First-principles data

Formula	Space group	Case	Method	Remark	Lattice thermal conductivity κ_L of an individual 100 nm crystallite along the a axis [W/mK]	b-axis lattice thermal conductivity of a single 100 nm grain [W/mK]	c-axis κ_ph within one 100 nm crystallite [W/mK]
BaCa3Se4	P4/mmm	calculated at 300 K	r2SCAN+rVV10	-	3.2	3.2	1.3
Ta6S	P-1	at 300 K	r2SCAN meta-GGA	metallic, and in good metals electrons carry most of the heat; the lattice part leaves out scattering by electrons, so may be too high	4.7	4.0	3.6
NaEuGeO4	Pnma	at 600 K	r2SCAN meta-GGA	-	1.4	1.9	1.6
NiV2Te2O10	P-1	calculated at 300 K	r2SCAN+U	-	3.1	4.0	3.1
Y2ZnS4	Pnma	at 600 K	r2SCAN meta-GGA	-	1.3	1.7	1.6
YIn3S6	P21/m	calculated at 300 K	r2SCAN meta-GGA	-	1.1	1.7	0.78
Ca2HfSnN4	P2/m	calculated at 600 K	r2SCAN meta-GGA	-	3.0	4.5	2.1
GeO	Pca21	calculated at 300 K	r2SCAN+rVV10	-	6.2	1.7	12